Computed values

## gas-phase reaction ZnCpCl → ZnCl + Cp
a collision-limit estimate on ωB97M(2)//PBE0-D3(BJ) results
remark: not checked against measurements
upper bound on log10(k∞/s⁻¹) at 200 °C: -13.4
upper bound on log10(k∞/s⁻¹) at 300 °C: -7.7
upper bound on log10(k∞/s⁻¹) at 400 °C: -3.7

## interstitial O near the interfaces of HfO$_{2}$ on an interfacial SiO$_{2}$ layer on Si(001), 6.5 Å into the Si from interface 1, the upper (001) face of Si against SiO2, bonded to 2 Si at charge 0
HSE06 results
remark: one site in one model
total spin magnetisation in charge state 0: 0.00 Bohr magnetons
shortest bond length of the O atom, to Si, charge state 0: 1.611 angstrom
IAO atomic charge of O for the defect in charge state 0: -0.92 e